First-principles data

Crystal & Space group & Case & Method & Outward shift δz of outer O atoms with respect to mid-slab [Å] \\
\hline
perovskite calcium metaplumbate & - & (100) surface plane, terminated by 2 O, with CaO beneath & r2SCAN meta-GGA & -0.26 \\
La$_2$Mo$_3$O$_{12}$ (lanthanum(III) molybdate) & C2/c & (010) surface plane, terminated by 2 O, with 4 O beneath & r2SCAN meta-GGA & 0.29 \\